DFT results

Q: What does PBEsol give for the band of the Si-O stretch of OH bonded to Si and Sn (one mode per cell) at the reacting site before the step Sn-O-H* + HfCl4 → Sn-O-HfCl3* + HCl (earlier: SnCl4 binds at O-H and loses Cl as HCl, then H2O replaces the grafted group's Cl with OH, releasing HCl (three times)) on OH-terminated α-cristobalite SiO2(101) with 4.9 single Si-OH groups per nm² (cell area 1.6 nm²)?
A: The mean length of the stretching bonds is 1.684 Å.

Q: What does rev-vdW-DF2 give for the band of the N-C stretch of CH2 bonded to two Mo and N (mixed with the N-C stretch of CH3 bonded to N; one mode per cell) at the reacting site after the step NMe2* → MeN=CH2* + H* (earlier: NMe2 is adsorbed alone) on bare Mo(110) (1.1 nm² cell) (remark: the product may have lower forms)?
A: The mean length of the stretching bonds is 1.448 Å.